Fe3Co2 in I4/mmm by phonons alone in PBEsol, with the spins held in order, at 300 K => electron mean free path due to electron-phonon scattering at 300 K 61.8 nm, phonon contribution to the electrical resistivity at 300 K 2.44 uOhm cm
CoFe₇ in No. 229 by phonons alone in PBEsol, with the spins held in order, at 300 K => electron mean free path due to electron-phonon scattering at 300 K 11.6 nm, phonon contribution to the electrical resistivity at 300 K 7.49 uOhm cm
Sc3In in Pm-3m by phonons alone in PBEsol, with the spins held in order, at 300 K => electron mean free path due to electron-phonon scattering at 300 K 6.4 nm, phonon contribution to the electrical resistivity at 300 K 41.36 uOhm cm
Fe₅Ni₄ in No. 139 by phonons alone in PBEsol, with the spins held in order, at 300 K => electron mean free path due to electron-phonon scattering at 300 K 52.7 nm, phonon contribution to the electrical resistivity at 300 K 3.08 uOhm cm